Relaxed structures from a DFT study of HCOO adsorbed on Ru(10-15) precovered with 1.2 chd per nm²

They can include metastable forms and reference structures, such as a clean host or a free molecule. Learned potentials proposed many of the starting structures, and made any amorphous part.

A slab (C13H17O2Ru100), relaxed in rev-vdW-DF2 with the first 50 atoms held:
132
Lattice="14.2115 0 0 -6.4626 11.9131 0 0 0 25" pbc="T T F"
Ru 7.378 0.919 6
Ru 6.086 3.301 6
Ru 4.793 5.684 6
Ru 3.501 8.067 6
Ru 2.208 10.449 6
Ru 0.273 0.148 6.134
Ru -1.02 2.53 6.134
Ru -2.312 4.913 6.134
Ru -3.605 7.296 6.134
Ru -4.897 9.678 6.134
Ru 4.793 1.058 6.803
Ru 3.501 3.441 6.803
Ru 2.208 5.824 6.803
Ru 0.916 8.206 6.803
Ru -0.377 10.589 6.803
Ru 11.899 0.287 6.937
Ru 10.607 2.67 6.937
Ru 9.314 5.053 6.937
Ru 8.022 7.435 6.937
Ru 6.729 9.818 6.937
Ru 2.208 1.198 7.607
Ru 0.916 3.581 7.607
Ru -0.377 5.963 7.607
Ru -1.669 8.346 7.607
Ru -2.962 10.729 7.607
Ru 9.314 0.427 7.741
Ru 8.022 2.81 7.741
Ru 6.729 5.192 7.741
Ru 5.437 7.575 7.741
Ru 4.144 9.957 7.741
Ru -0.377 1.338 8.411
Ru -1.669 3.72 8.411
Ru -2.962 6.103 8.411
Ru -4.254 8.485 8.411
Ru -5.547 10.868 8.411
Ru 6.729 0.567 8.544
Ru 5.437 2.949 8.544
Ru 4.144 5.332 8.544
Ru 2.852 7.714 8.544
Ru 1.559 10.097 8.544
Ru 11.25 1.477 9.214
Ru 9.957 3.86 9.214
Ru 8.665 6.242 9.214
Ru 7.372 8.625 9.214
Ru 6.08 11.008 9.214
Ru 4.144 0.706 9.348
Ru 2.852 3.089 9.348
Ru 1.559 5.471 9.348
Ru 0.267 7.854 9.348
Ru -1.026 10.237 9.348
Ru 8.665 1.619 10.012
Ru 7.373 4 10.015
Ru 6.085 6.387 10.016
Ru 4.795 8.766 10.009
Ru 3.502 11.152 10.009
Ru 1.577 0.854 10.131
Ru 0.274 3.239 10.13
Ru -1.012 5.61 10.127
Ru -2.309 8 10.112
Ru -3.595 10.383 10.123
Ru 6.087 1.758 10.781
Ru 4.79 4.144 10.784
Ru 3.495 6.521 10.791
Ru 2.203 8.907 10.792
Ru 0.911 11.291 10.793
Ru 13.173 0.985 10.925
Ru 10.59 5.742 10.95
Ru 9.297 8.128 10.945
Ru 8.002 10.512 10.943
Ru 11.875 3.363 10.96
Ru 0.894 6.648 11.648
Ru -1.688 11.422 11.645
Ru 10.577 1.114 11.716
Ru 3.494 1.895 11.651
Ru 9.286 3.496 11.712
Ru 2.188 4.266 11.65
Ru 7.986 5.877 11.72
Ru 6.703 8.261 11.731
Ru -0.403 9.04 11.651
Ru 5.403 10.652 11.718
Ru 0.897 2.011 12.335
Ru -0.423 4.429 12.337
Ru -1.671 6.799 12.31
Ru -2.989 9.181 12.323
Ru -4.266 11.533 12.326
Ru 7.96 1.232 12.474
Ru 6.665 3.616 12.474
Ru 5.372 6 12.475
Ru 4.092 8.389 12.472
Ru 2.801 10.767 12.472
Ru 10.02 7.006 13.136
Ru 8.723 9.343 13.086
Ru 7.407 11.702 13.117
Ru 12.608 2.177 13.15
Ru 11.275 4.62 13.165
Ru 2.885 6.221 13.229
Ru 1.608 8.581 13.229
Ru 0.331 10.941 13.232
Ru 5.456 1.395 13.28
Ru 4.149 3.821 13.284
H 1.236 2.386 14.343
H 8.468 4.177 14.395
C 6.537 11.825 15.135
C 12.506 1.273 15.198
C -0.809 2.383 15.197
C 10.464 4.389 15.21
C -3.433 6.872 15.212
C 9.364 7.062 15.206
H 5.814 11.009 15.224
C -6.271 11.582 15.241
C 0.689 2.167 15.315
C 8.954 4.523 15.331
C -2.894 5.522 15.266
H 7.44 6.081 15.262
O 5.33 1.599 15.353
O 4.223 3.583 15.357
H -2.754 7.704 15.415
H 2.139 0.566 15.537
H 11.451 1.412 15.456
H 9.012 8.067 15.486
H 8.239 10.564 15.53
H -1.178 3.325 15.607
H 10.873 3.443 15.57
H -1.847 5.412 15.563
C 8.456 5.94 15.667
C 1.084 0.763 15.787
C 4.777 2.59 15.919
H 1.129 2.933 15.977
H 8.605 3.818 16.107
H 8.371 6.038 16.768
H 1.007 0.733 16.893
H 4.776 2.587 17.025

A slab (C13H17O2Ru100), relaxed in rev-vdW-DF2 with the first 50 atoms held:
132
Lattice="14.2115 0 0 -6.4626 11.9131 0 0 0 25" pbc="T T F"
Ru 7.378 0.919 6
Ru 6.086 3.301 6
Ru 4.793 5.684 6
Ru 3.501 8.067 6
Ru 2.208 10.449 6
Ru 0.273 0.148 6.134
Ru -1.02 2.53 6.134
Ru -2.312 4.913 6.134
Ru -3.605 7.296 6.134
Ru -4.897 9.678 6.134
Ru 4.793 1.058 6.803
Ru 3.501 3.441 6.803
Ru 2.208 5.824 6.803
Ru 0.916 8.206 6.803
Ru -0.377 10.589 6.803
Ru 11.899 0.287 6.937
Ru 10.607 2.67 6.937
Ru 9.314 5.053 6.937
Ru 8.022 7.435 6.937
Ru 6.729 9.818 6.937
Ru 2.208 1.198 7.607
Ru 0.916 3.581 7.607
Ru -0.377 5.963 7.607
Ru -1.669 8.346 7.607
Ru -2.962 10.729 7.607
Ru 9.314 0.427 7.741
Ru 8.022 2.81 7.741
Ru 6.729 5.192 7.741
Ru 5.437 7.575 7.741
Ru 4.144 9.957 7.741
Ru -0.377 1.338 8.411
Ru -1.669 3.72 8.411
Ru -2.962 6.103 8.411
Ru -4.254 8.485 8.411
Ru -5.547 10.868 8.411
Ru 6.729 0.567 8.544
Ru 5.437 2.949 8.544
Ru 4.144 5.332 8.544
Ru 2.852 7.714 8.544
Ru 1.559 10.097 8.544
Ru 11.25 1.477 9.214
Ru 9.957 3.86 9.214
Ru 8.665 6.242 9.214
Ru 7.372 8.625 9.214
Ru 6.08 11.008 9.214
Ru 4.144 0.706 9.348
Ru 2.852 3.089 9.348
Ru 1.559 5.471 9.348
Ru 0.267 7.854 9.348
Ru -1.026 10.237 9.348
Ru 8.671 1.622 10.006
Ru 7.377 4.001 10.01
Ru 6.082 6.385 10.022
Ru 4.792 8.765 10.016
Ru 3.502 11.154 10.009
Ru 1.573 0.851 10.129
Ru 0.279 3.241 10.131
Ru -1.011 5.613 10.13
Ru -2.308 7.999 10.113
Ru -3.597 10.383 10.12
Ru 6.082 1.759 10.791
Ru 4.793 4.141 10.783
Ru 3.498 6.526 10.782
Ru 2.203 8.905 10.792
Ru 0.913 11.29 10.794
Ru 13.172 0.986 10.926
Ru 9.295 8.126 10.944
Ru 7.999 10.511 10.941
Ru 11.879 3.365 10.96
Ru 10.594 5.743 10.95
Ru 3.485 1.893 11.647
Ru 0.904 6.654 11.641
Ru 10.585 1.116 11.713
Ru 9.291 3.497 11.711
Ru 2.195 4.274 11.652
Ru 7.985 5.878 11.722
Ru 6.699 8.258 11.733
Ru -0.397 9.031 11.65
Ru 5.399 10.648 11.722
Ru -1.696 11.418 11.65
Ru 0.899 2.012 12.334
Ru -0.414 4.43 12.335
Ru -1.674 6.8 12.314
Ru -2.987 9.186 12.318
Ru -4.271 11.529 12.325
Ru 7.973 1.236 12.47
Ru 6.665 3.619 12.476
Ru 5.372 6.001 12.474
Ru 4.082 8.38 12.476
Ru 2.799 10.772 12.472
Ru 10.021 7.01 13.135
Ru 8.718 9.341 13.086
Ru 7.406 11.702 13.117
Ru 5.5 1.41 13.228
Ru 12.616 2.18 13.152
Ru 11.291 4.623 13.167
Ru 1.598 8.606 13.232
Ru 0.316 10.963 13.228
Ru 4.173 3.778 13.282
Ru 2.848 6.192 13.282
H 1.258 2.395 14.335
H 8.525 4.193 14.411
C 6.553 11.834 15.142
C 12.525 1.284 15.202
C -0.787 2.393 15.191
C 10.52 4.406 15.225
C -3.398 6.89 15.198
C 9.397 7.069 15.214
H 5.828 11.021 15.24
C -6.256 11.589 15.237
C 0.711 2.172 15.306
C 9.01 4.529 15.35
C -2.846 5.545 15.258
H 7.482 6.074 15.316
O 4.028 3.97 15.355
O 2.948 5.968 15.353
H -2.724 7.73 15.386
H 2.16 0.573 15.52
H 11.472 1.427 15.467
H -1.795 5.448 15.545
H 9.042 8.073 15.496
H 8.254 10.571 15.527
H -1.15 3.338 15.6
H 10.939 3.468 15.595
C 8.509 5.942 15.698
C 1.106 0.769 15.775
C 3.492 4.972 15.918
H 1.15 2.935 15.973
H 8.663 3.816 16.118
H 8.45 6.04 16.8
H 1.036 0.741 16.882
H 3.498 4.977 17.024

A slab (C13H17O2Ru100), relaxed in rev-vdW-DF2 with the first 50 atoms held:
132
Lattice="14.2115 0 0 -6.4626 11.9131 0 0 0 25" pbc="T T F"
Ru 7.378 0.919 6
Ru 6.086 3.301 6
Ru 4.793 5.684 6
Ru 3.501 8.067 6
Ru 2.208 10.449 6
Ru 0.273 0.148 6.134
Ru -1.02 2.53 6.134
Ru -2.312 4.913 6.134
Ru -3.605 7.296 6.134
Ru -4.897 9.678 6.134
Ru 4.793 1.058 6.803
Ru 3.501 3.441 6.803
Ru 2.208 5.824 6.803
Ru 0.916 8.206 6.803
Ru -0.377 10.589 6.803
Ru 11.899 0.287 6.937
Ru 10.607 2.67 6.937
Ru 9.314 5.053 6.937
Ru 8.022 7.435 6.937
Ru 6.729 9.818 6.937
Ru 2.208 1.198 7.607
Ru 0.916 3.581 7.607
Ru -0.377 5.963 7.607
Ru -1.669 8.346 7.607
Ru -2.962 10.729 7.607
Ru 9.314 0.427 7.741
Ru 8.022 2.81 7.741
Ru 6.729 5.192 7.741
Ru 5.437 7.575 7.741
Ru 4.144 9.957 7.741
Ru -0.377 1.338 8.411
Ru -1.669 3.72 8.411
Ru -2.962 6.103 8.411
Ru -4.254 8.485 8.411
Ru -5.547 10.868 8.411
Ru 6.729 0.567 8.544
Ru 5.437 2.949 8.544
Ru 4.144 5.332 8.544
Ru 2.852 7.714 8.544
Ru 1.559 10.097 8.544
Ru 11.25 1.477 9.214
Ru 9.957 3.86 9.214
Ru 8.665 6.242 9.214
Ru 7.372 8.625 9.214
Ru 6.08 11.008 9.214
Ru 4.144 0.706 9.348
Ru 2.852 3.089 9.348
Ru 1.559 5.471 9.348
Ru 0.267 7.854 9.348
Ru -1.026 10.237 9.348
Ru 8.668 1.62 10.014
Ru 7.369 4.001 10.017
Ru 6.083 6.386 10.01
Ru 4.797 8.772 10.009
Ru 3.504 11.148 10.009
Ru 1.579 0.855 10.124
Ru 0.28 3.235 10.13
Ru -1.02 5.619 10.128
Ru -2.305 7.994 10.128
Ru -3.599 10.382 10.115
Ru 6.086 1.76 10.782
Ru 4.793 4.143 10.781
Ru 3.495 6.522 10.794
Ru 2.204 8.906 10.793
Ru 0.909 11.289 10.792
Ru 13.173 0.981 10.943
Ru 11.877 3.366 10.925
Ru 8.009 10.512 10.945
Ru 10.58 5.744 10.96
Ru 9.3 8.127 10.95
Ru 3.492 1.893 11.649
Ru 2.195 4.27 11.647
Ru -0.402 9.04 11.648
Ru -1.686 11.426 11.644
Ru 10.568 1.118 11.721
Ru 9.279 3.495 11.717
Ru 7.995 5.876 11.713
Ru 0.887 6.643 11.656
Ru 6.698 8.262 11.72
Ru 5.416 10.647 11.728
Ru 0.904 2.003 12.326
Ru -0.402 4.392 12.336
Ru -1.709 6.809 12.333
Ru -2.966 9.18 12.314
Ru -4.275 11.569 12.322
Ru 7.957 1.233 12.475
Ru 6.667 3.613 12.473
Ru 5.374 5.998 12.475
Ru 4.091 8.393 12.471
Ru 2.802 10.768 12.472
Ru 12.573 2.168 13.116
Ru 8.732 9.393 13.136
Ru 7.434 11.728 13.087
Ru 11.312 4.556 13.152
Ru 2.893 6.23 13.231
Ru 9.988 7.001 13.166
Ru 1.603 8.577 13.226
Ru 0.333 10.941 13.233
Ru 5.459 1.394 13.284
Ru 4.14 3.816 13.28
H -0.062 4.739 14.364
H 7.204 6.585 14.402
C 11.691 2.275 15.127
H 10.965 1.461 15.206
C 13.092 2.027 15.243
C 11.2 3.638 15.193
C -2.112 4.745 15.203
C 9.202 6.776 15.218
C -4.691 9.259 15.203
C 8.106 9.451 15.216
C -0.614 4.522 15.331
C 7.693 6.915 15.342
C -4.153 7.908 15.259
H 6.181 8.475 15.31
O 5.321 1.6 15.354
O 4.225 3.589 15.352
H 10.144 3.779 15.445
H -4.008 10.09 15.395
H 13.385 1.006 15.529
H 7.76 10.457 15.499
H 0.829 2.921 15.564
H -2.479 5.687 15.615
H 9.61 5.832 15.585
H -3.104 7.798 15.552
C 7.205 8.331 15.693
C -0.229 3.116 15.802
C 4.768 2.592 15.916
H -0.18 5.284 16.002
H 7.338 6.205 16.109
H 7.144 8.426 16.796
H -0.318 3.084 16.907
H 4.755 2.586 17.022

A slab (C13H17O2Ru100), relaxed in rev-vdW-DF2 with the first 50 atoms held:
132
Lattice="14.2115 0 0 -6.4626 11.9131 0 0 0 25" pbc="T T F"
Ru 7.378 0.919 6
Ru 6.086 3.301 6
Ru 4.793 5.684 6
Ru 3.501 8.067 6
Ru 2.208 10.449 6
Ru 0.273 0.148 6.134
Ru -1.02 2.53 6.134
Ru -2.312 4.913 6.134
Ru -3.605 7.296 6.134
Ru -4.897 9.678 6.134
Ru 4.793 1.058 6.803
Ru 3.501 3.441 6.803
Ru 2.208 5.824 6.803
Ru 0.916 8.206 6.803
Ru -0.377 10.589 6.803
Ru 11.899 0.287 6.937
Ru 10.607 2.67 6.937
Ru 9.314 5.053 6.937
Ru 8.022 7.435 6.937
Ru 6.729 9.818 6.937
Ru 2.208 1.198 7.607
Ru 0.916 3.581 7.607
Ru -0.377 5.963 7.607
Ru -1.669 8.346 7.607
Ru -2.962 10.729 7.607
Ru 9.314 0.427 7.741
Ru 8.022 2.81 7.741
Ru 6.729 5.192 7.741
Ru 5.437 7.575 7.741
Ru 4.144 9.957 7.741
Ru -0.377 1.338 8.411
Ru -1.669 3.72 8.411
Ru -2.962 6.103 8.411
Ru -4.254 8.485 8.411
Ru -5.547 10.868 8.411
Ru 6.729 0.567 8.544
Ru 5.437 2.949 8.544
Ru 4.144 5.332 8.544
Ru 2.852 7.714 8.544
Ru 1.559 10.097 8.544
Ru 11.25 1.477 9.214
Ru 9.957 3.86 9.214
Ru 8.665 6.242 9.214
Ru 7.372 8.625 9.214
Ru 6.08 11.008 9.214
Ru 4.144 0.706 9.348
Ru 2.852 3.089 9.348
Ru 1.559 5.471 9.348
Ru 0.267 7.854 9.348
Ru -1.026 10.237 9.348
Ru 8.671 1.621 10.026
Ru 7.375 4.006 10.005
Ru 6.087 6.39 10.007
Ru 4.798 8.771 10.008
Ru 3.496 11.158 10.005
Ru 1.571 0.851 10.113
Ru 0.28 3.235 10.119
Ru -1.015 5.617 10.128
Ru -2.318 7.999 10.121
Ru -3.599 10.38 10.122
Ru 6.074 1.767 10.792
Ru 4.793 4.144 10.796
Ru 3.497 6.52 10.796
Ru 2.191 8.904 10.788
Ru 0.907 11.287 10.778
Ru 13.184 0.978 10.943
Ru 11.883 3.365 10.934
Ru 10.591 5.752 10.919
Ru 9.305 8.13 10.949
Ru 8.013 10.519 10.954
Ru 2.184 4.275 11.649
Ru 0.89 6.652 11.642
Ru -0.425 9.015 11.622
Ru -1.691 11.42 11.643
Ru 10.597 1.129 11.719
Ru 3.475 1.889 11.657
Ru 9.285 3.511 11.717
Ru 7.997 5.88 11.711
Ru 6.709 8.271 11.721
Ru 5.423 10.656 11.706
Ru 0.884 2.021 12.332
Ru -0.391 4.389 12.327
Ru -1.689 6.774 12.335
Ru -3.001 9.196 12.331
Ru -4.293 11.553 12.334
Ru 7.98 1.26 12.482
Ru 6.677 3.633 12.471
Ru 5.39 6.011 12.476
Ru 4.112 8.361 12.454
Ru 2.844 10.758 12.487
Ru 12.594 2.216 13.087
Ru 11.266 4.55 13.12
Ru 10.026 6.955 13.138
Ru 8.712 9.376 13.123
Ru 7.436 11.745 13.124
Ru 5.447 1.453 13.222
Ru 4.192 3.828 13.232
Ru 2.908 6.191 13.229
Ru 1.586 8.604 13.263
Ru 0.244 10.975 13.26
H -1.381 7.145 14.422
H 8.44 1.377 14.469
H 4.442 10.14 14.623
C 3.424 10.562 14.591
H 10.607 0.657 15.004
C 2.4 9.579 15.027
H 9.389 4.144 15.112
C 10.178 4.901 15.098
O 8.19 9.35 15.143
O 7.031 11.3 15.116
C 9.778 6.291 15.2
C -3.446 7.319 15.192
C 0.837 11.551 15.248
C 8.456 0.623 15.325
C 11.546 4.531 15.281
C 1.089 10.128 15.299
H 8.738 6.528 15.448
C -1.975 6.983 15.371
C 3.368 11.874 15.368
H -3.76 8.31 15.524
H 11.733 3.495 15.597
H 2.716 8.7 15.61
H -0.674 5.273 15.689
C 7.481 10.256 15.678
H 0.348 9.491 15.793
H -0.072 11.87 15.774
C -1.722 5.557 15.873
H -1.513 7.713 16.06
H 8.316 1.289 16.197
H 3.611 11.648 16.428
H 7.228 10.121 16.746
H -1.868 5.547 16.973
